Calculated properties

zinc-blende SiC, vanadium-on-carbon substitution, q = +3, V relaxed off-site to a vacancy–interstitial-like geometry, no electron–phonon scattering, defect density 1e20 cm⁻³, T = 300 K, relaxation time approximation / r2SCAN + T-matrix and Boltzmann transport (remark: this method missed its lab check on dopants that give free carriers; the defect's scattering is probably a little low; may not be converged in the phonon mesh) / frequency at which the cumulative κ$_{L}$ reaches 50% of its total: 1.9 THz / phonon mean free path at 50% cumulative thermal conductivity: 4100 nm
BN (F-43m), H on N's site, charge +2, no free-carrier scattering, 1e20 defects/cm³, 300 K, relaxation-time approximation / HSE06 (partly with r2SCAN force constants) + T-matrix and Boltzmann transport (remark: the same calculation in r2SCAN missed its lab check on dopants that give free carriers; the defect's scattering is probably a little low; from a small supercell, whose images affect the defect strongly; rough, as a distortion around the defect is nearly unstable) / frequency at which the cumulative κ$_{L}$ reaches 50% of its total: 6.0 THz / phonon mean free path at 50% cumulative thermal conductivity: 480 nm